Calculations on a Ga atom (neighbours O at 1.86, 1.88, 1.95, 2.01 and 2.02 Å; nearest metal Zn at 2.79 Å; 2.38 Å from the defect) at an O vacancy (charge +2; the missing O was bonded to 1 In, 2 Ga and 1 Zn; nearest metals In at 2.3 Å, Zn at 2.3 Å, Ga at 2.4 Å, Ga at 2.7 Å and Ga at 2.9 Å) in a-InGaZnO₄ with LAK on r2SCAN geometries (remark: such values missed their lab check; a learned potential made the glass; includes a lasting rearrangement of the glass) yield a quadrupole coupling C_Q of ⁷¹Ga of 13.1 MHz and a field-gradient asymmetry η of 0.74.
Calculations on AlN in the NaCl (B1) structure containing 33.3% ytterbium on the metal sites (fully relaxed, single Al₃₂Yb₁₆N₄₈ SQS) with HSE06 on r2SCAN+rVV10 geometries (remark: not checked against measurements; 4f levels left out) yield a highest filled level relative to the wurtzite phase's (aligned at the anions) of 0.97 eV and a lowest empty level relative to the wurtzite phase's (aligned at the anions) of -0.54 eV.
Calculations on 2H-stacked WSe₂ (P63/mmc) in which arsenic substitutes for 1.56% of the selenium atoms (impurity density 5.0×10²⁰ cm⁻³) (undoped r2SCAN+rVV10 cell shape and volume, layered bulk with periodically placed neutral dopants) with r2SCAN on r2SCAN+rVV10 geometries (remark: not checked against measurements) yield a change from spin-orbit coupling in the Fermi level's depth in the band (undoped host with as many holes in rigid bands) of -0.053 eV.
With PBEsol, we obtain for randomly placed O atoms on N sites in W2N (space group I41/amd) (6.2 per 100 lattice sites, or 19% of the N sites) a root-mean-square displacement of the atoms from their lattice sites of 0.09 Å and a largest principal strain against the perfect crystal at equal volume (in any cell, uncertain by up to 2 points) of 1.3 %.
With optB86b-vdW on r2SCAN geometries, we obtain for Al_{Ti} in Ti₂CN (space group I4₁/amd, No. 141) (alloy with ordered site occupancies) (remark: not checked against measurements) a solution energy (against bulk Al and bulk Ti) of 2.24 eV.
With RPBE//r2SCAN+rVV10, we obtain for the reaction O-H* + SiH3(NiPr2) → O-SiH3* + HNiPr2 (first ligand exchange) on Ge(100)-2×1 covered by OH and H (one each per dimer), same-side OH arrangement along the dimer row (1.28 nm² surface cell) (remark: not checked against measurements; includes a rearrangement after desorption; the by-product is still bonded) a desorption energy of the gaseous product of -1.21 eV.
Calculations on an Al atom (in AlCl2; bonded to 2 Cl, and to 2 O of the surface) of reacted AlCl3 (split into AlCl2 (on O and Zr) and Cl (on Zr)) on bare monoclinic ZrO2(-111) (coverage 0.75 per nm²) with PBEsol ΔSCF on r2SCAN+rVV10 geometries (remark: not checked against measurements; other products may be lower) yield a core-level Al 2p3/2 binding-energy shift (relative to Al bonded to 3 Cl in gaseous AlCl3) of -3.17 eV.
Calculations on the etch step (*Si)2(*SiF)SiF + HF(g) → (*Si)(*SiF)SiF2 + *SiH (HF breaking the Si-Si back bond; doped with P; P in place of a subsurface Si, two bonds from the site) on Si(100)-(2×1), with one F on each dimer atom (1.18 nm² cell) with transition-state theory on r2SCAN+rVV10 (remark: this method missed its lab check on barriers; a state is metallic, and so sensitive to the k-mesh; for very heavy doping, and the dopant's effect is uncertain by about 0.1 eV) yield a log10 of the rate of crossing the barrier in s⁻¹ (from the gas at 1 Torr, per free site, 25 °C) of -15.8, a log10 of the rate of crossing the barrier in s⁻¹ (from the gas at 1 Torr, per free site, 250 °C) of -7.7, a log10 of the rate of crossing the barrier in s⁻¹ (from the gas at 1 Torr, per free site, 600 °C) of -3.3, a log10 of the rate constant of crossing the barrier in s⁻¹ (from the adsorbed state, 25 °C) of -13.5, a log10 of the rate constant of crossing the barrier in s⁻¹ (from the adsorbed state, 250 °C) of -2.4 and a log10 of the rate constant of crossing the barrier in s⁻¹ (from the adsorbed state, 600 °C) of 3.5.
Calculations on Pca2₁ Hf₀.₅Zr₀.₅O₂ with 6.25% Gd on cation sites, compensated by vacancies on 1.56% of O sites (ε_biax = +1%, (111) film, one Hf₁₅Zr₁₅Gd₂O₆₃ SQS, monodomain, axes: 1 long, 3 along P (P = 0 in fluorite)) with PBEsol (remark: not checked against measurements) yield an elastic constant C44 of 77 GPa, an elastic constant C55 of 68 GPa and an elastic constant C66 of 104 GPa.
Calculations on an O atom (bonded to 1 H at 0.96 Å and 2 Hf at 2.15 to 2.18 Å; 1.5 Å into the amorphous HfO2 from the interface) in a stack of a-HfO₂ on monolayer WSe₂ with PBEsol ΔSCF on HSE06+D3(BJ) geometries (remark: atoms' shifts narrowly missed their lab check; one small model of the interface) yield a core-level O 1s binding-energy shift (relative to the mean line inside the amorphous HfO2) of 1.36 eV, an initial-state part of the O 1s shift (relative to the mean line inside the amorphous HfO2) of 0.69 eV and a final-state (screening) part of the O 1s shift (relative to the mean line inside the amorphous HfO2) of 0.67 eV.
Calculations on the ligand transfer O* + TiF4 → O-TiF3* + F*, which hands F to a top Hf atom (originally bonded to 5 O) on a-HfO₂ surface, no adsorbates (1.19 nm² surface cell) with HSE06-D3(BJ)//r2SCAN+rVV10 (remark: not checked against measurements; a higher saddle may lie on the way; one patch of a glass that a learned potential made) yield a transition-state energy (relative to the separated reactants) of -2.32 eV and a reverse barrier of 0.08 eV.
With HSE06, we obtain for polar orthorhombic (Pca21) ZrO2 with Mg on 6.25% of the cation sites and compensating vacancies on 3.12% of the O sites (stress-free, one quasi-random Zr30Mg2O62 cell, single domain, axis 1 the long one and 3 along the polarization as counted from fluorite) (remark: not checked against measurements) a piezoelectric constant d33 of -0.4 pm/V, a piezoelectric constant d31 of -1.2 pm/V, a piezoelectric constant d32 of -2.9 pm/V, a piezoelectric constant d15 of -0.8 pm/V, a piezoelectric constant d24 of 10.8 pm/V and a piezoelectric constant d33,f of a clamped film (along c) of -1.60 pm/V.
With harmonic transition-state theory on RPBE//rev-vdW-DF2, we obtain for CH₃C(C)CH₃(ads) → CH₃C(C)CH₂(ads) + H(ads) on the Ni(111) surface a log10 of the forward rate constant in s⁻¹ (200 °C) of 2.8, a log10 of the forward rate constant in s⁻¹ (300 °C) of 4.5, a log10 of the forward rate constant in s⁻¹ (400 °C) of 5.7 and a log10 of the backward rate constant in s⁻¹ (300 °C, per site at unit coverages) of 8.0.
With scalar-relativistic Hartree-Fock, we obtain for an isolated neutral Ga–Kr atom pair (lowest electronic state found, relative to the separated-atom limit) (remark: not checked against measurements) an interaction energy (1.2 Å apart) of 60.21 eV, an interaction energy (1.3 Å apart) of 41.67 eV, an interaction energy (1.4 Å apart) of 29.06 eV, an interaction energy (1.5 Å apart) of 20.42 eV, an interaction energy (1.6 Å apart) of 14.48 eV and an interaction energy (1.8 Å apart) of 7.529 eV.
With rev-vdW-DF2, we obtain for Si(CH3)(OC(CF3)(CHC(CF3)(O))) adsorbed on Ru(0001) a longest C-C bond length within the adsorbate of 1.53 Å and a longest C-F bond length within the adsorbate of 1.38 Å.
With RPBE//r2SCAN+rVV10, we obtain for the etch step XeF2(g) → F (on 3 Nb) + XeF (on 3 Nb) (XeF2 breaking its Xe-F bond) on adsorbate-free Nb(110) (1.23 nm² surface cell) (remark: not checked against measurements) a reaction energy (from the separated reactants to the product) of -3.54 eV.
Calculations on the gas-phase dissociation NiCl2(OMe2) → NiCl(OMe2) + Cl with r2SCAN-D4//ωB97X-D3(BJ) (remark: not checked against measurements) yield a bond dissociation energy at 0 K of 3.61 eV.
With RPBE//rev-vdW-DF2, we obtain for CF₃(ads) → CF₂(ads) + F(ads) on the Mo(110) surface (remark: further bonds break past the saddle) an activation barrier from the adsorbed reactant of 0.08 eV.
With r2SCAN-D4//ωB97X-D3(BJ), we obtain for the gas-phase dissociative electron attachment e⁻ + TaF4(OSiMe3) → TaF4 + OSiMe3⁻ (remark: not checked against measurements) a thermochemical threshold energy at 0 K of 2.60 eV.
With rev-vdW-DF2, we obtain for carbon adatom on the (0001) surface of cobalt a shortest bond from adsorbate C to surface Co of 1.77 Å.
Calculations on *Si₂H₆ → *SiH₃SiH₂ + *H on Rh(111) predosed with chlorine to 4.0 atoms nm⁻² (surface cell area 1.01 nm²) with harmonic transition-state theory on r2SCAN+rVV10//rev-vdW-DF2 (remark: the same calculation in rev-vdW-DF2 missed its lab check on clean surfaces' barriers; a bond is so stretched that an adsorbate may be little more than its pieces; an adsorbed state may be short-lived; the saddle is mainly another motion than the bond's breaking; the slab's lower magnetic state isn't used) yield a log10 of the backward rate constant in s⁻¹ (300 °C, per site at unit coverages) of -19.5.
Calculations on a free-standing 1.11 nm thick (0001) film of MoP (space group P-6m2) (7 atomic layers, both faces Mo-terminated, with 5.5 O atoms/nm² adsorbed in an ordered layer on the top face) with RPBE on rescaled r2SCAN geometries (remark: this method missed its lab check on elements' work functions) yield a work function (mean of the top and bottom faces) of 4.28 eV.
With PBEsol, we obtain for a lone Cu adatom on two epitaxial W monolayers strained to the in-plane lattice of the underlying Ta(110) (remark: the same calculation in r2SCAN+rVV10 missed its lab check on metal adatoms; the added element's arrangement is assumed) an adsorption energy from the free atom (negative if bound) of -3.827 eV.
Calculations on delafossite palladium cobaltate (space group R-3m, No. 166) (cell and coordinates from the r²SCAN meta-GGA) with r2SCAN + SOC + Boltzmann transport with a constant mean free path (remark: the same calculation in r2SCAN missed its lab check; the mean Hall coefficient's sign depends on the scattering that is assumed; so anisotropic that a polycrystal's value can lie far from the mean; numerically unsure, as it hardly conducts in one direction) yield an ordinary weak-field Hall coefficient at 295 K (negative if electron-like) (field along a) of -1.54 ×10⁻¹⁰ m³/C, an ordinary weak-field Hall coefficient at 295 K (negative if electron-like) (field along c) of -2.40 ×10⁻¹⁰ m³/C and an ordinary weak-field Hall coefficient at 295 K (negative if electron-like) (averaged over directions) of -1.83 ×10⁻¹⁰ m³/C.